Simulation summary

1. 3C-SiC, Rh$_\text{C}$, q = +1, defect density 1×10²⁰ cm⁻³, without phonon-carrier scattering: HSE06 (partly with r2SCAN force constants) + T-matrix and Boltzmann transport (remark: the same calculation in r2SCAN missed its lab check on dopants that give free carriers; the defect's scattering is probably a little low; may not be converged in the phonon mesh; from a small supercell, whose images affect the defect strongly) lattice thermal conductivity at 300 K (with only the defect's force-constant change) 280 W/(m K)